DFT results

formula; system; theory; remark; ionization potential [eV]
Mn2AsPO6; sheet; r2SCAN+rVV10; not the ground state; 4.90
hafnium diselenide (HfSe2); 2D slab, constrained to the HfS2 lattice; DFT-HSE06; -; 5.71
WS2; sheet, +1.2% biaxial strain in its plane; DFT-PBE; -; 5.55
SnPtS2Se2; sheet; rVV10; doubtful; 6.01
MoW2S3Se3; 2D slab, +2% in-plane biaxial strain; PBE0@PBE; doubtful; 5.91
GaIn3Se3S; 2D slab, +0.75% in-plane biaxial strain; DFT-PBE; -; 5.98
GaS; sheet; DFT-HSE06; -; 6.82
PTeBiSe2; 2D slab; rev-vdW-DF2; doubtful; 4.97
PtHf4S8TeSe; 2D slab, +0.75% in-plane biaxial strain; HSE06@PBE; -; 5.47
ZrHf2Se6; 2D slab, +3% in-plane biaxial strain; DFT-PBEsol; -; 5.77
zirconium diselenide (ZrSe2); 2D slab, constrained to the SnSe2 lattice; HSEsol; -; 6.23
HfSnS4; sheet; PBEsol+SOC; -; 6.45
molybdenum dioxide (MoO2); 2D slab, +4% in-plane biaxial strain; DFT-PBEsol; -; 6.34
Bi2MnTe4; 2D slab, +1.6% in-plane biaxial strain; DFT-PBEsol; -; 4.79
Ba2SnGeS4; sheet; DFT-PBEsol; doubtful; 2.81
tin(IV) selenide (SnSe2); 2D slab, constrained to the SnS2 lattice; HSEsol; -; 6.16